| compound | space group | case | theory | remark | result | experiment |
|---|---|---|---|---|---|---|
| monoclinic Y₄PO₄Cl | C2/m, #12 | - | GGA-PBE | doubtful | reciprocal of the direction-averaged inverse hole effective mass 0.407 m_0 | - |
| trigonal MoZrCN | P3m1, #156 | uniaxial strain ε = +3% along [0001] | r²SCAN | - | a 3.054 Å; c 5.799 Å; crystal density 7.556 g cm⁻³; mean nearest-neighbour distance 2.234 Å; shortest C–neighbor distance in the first coordination shell 2.183 Å; maximum first-shell bond length around carbon 2.385 Å | - |
| rhombohedral bismuth telluride (Bi₂Te₃) | R3̄m, #166 | - | LDA+SOC | - | calculated smallest valence-to-conduction band gap at the same k-point 0.177 eV | smallest direct gap = 0.18 eV |
| tetragonal Ni₂CoGe₆ | I4/mmm, #139 | under biaxial strain of +1% in the (001) plane, other dimensions fixed | GGA-PBE | - | calculated bandgap 0.00 eV | - |
| tetragonal GaRu₂EuAs | I4mm, #107 | - | GGA-PBE | - | formation energy per atom -0.55 eV atom⁻¹ | - |
| Cd2SSe | P3m1 | - | MACE-MPA-0 (machine-learned potential) | - | average volume per atom 28.2 Å³/atom | - |
| Rb2Pt3S4 | Fmmm | - | vdW-DF-cx | - | calculated smallest valence-to-conduction band gap at the same k-point 1.474 eV | - |
| trigonal ordered W₀.₅Mo₀.₅N | P3̄m1, #164 | +3% (112̄0) biaxial strain | GGA-PBE | - | electronic density of states near the Fermi level (within about 0.4 eV) 0.519 states/eV per atom; energy relative to the unstrained structure 39.16 meV atom⁻¹; avg. in-plane stress (+ = tension) 19.93 GPa | - |
| orthorhombic Ca₃GeS | Pnma, #62 | - | GGA-PBEsol | - | longitudinal wave speed cL in a polycrystal 5.135 km s⁻¹; aggregate shear-wave velocity VS 2.831 km s⁻¹; elastic-constant Debye temperature TD 313.6 K | - |
| monoclinic Hg₂P₃Cl | C2/c, #15 | - | HSE06@PBE | - | calculated bandgap 1.66 eV | - |
| Sb2SeTe2 | - | sheet, +1% uniaxial strain along a shortest lattice vector | r²SCAN | - | ionisation energy 5.22 eV | - |
| tetragonal Ti₂ZrN₃ | I4/mmm, #139 | +2% (001) biaxial strain | GGA-PBE | - | calculated bandgap 0.00 eV | - |
| orthorhombic Ru₂BiKO₆ | Imm2, #44 | uniaxial strain ε = -1.5% along [001] | GGA-PBEsol | - | net magnetic moment μ 0.29 μB/atom | - |
| orthorhombic ordered HfSn₀.₅Si₀.₂₅Ge₀.₂₅O₄ | Pmmm, #47 | uniaxial strain ε = -0.5% along [010] | GGA-PBE | - | reciprocal of the direction-averaged inverse hole effective mass 1.747 m_0; energy relative to the unstrained structure 0.333 meV atom⁻¹; uniaxial stress σ (positive in tension) -1.591 GPa | - |
| tetragonal ordered Ba₀.₅Ca₀.₅HfO₃ | P4/mmm, #123 | lattice parameters set to BaSrHf₂O₆ values | r²SCAN | - | mean nearest-neighbour distance 2.223 Å; ⟨dNN⟩ (Ca site, 12-fold coordination) 2.883 Å | - |
| NbMnFe4 | P-6m2 | - | SevenNet-l3i5 (machine-learned potential) | - | second-order elastic constant C44 65.85 GPa | - |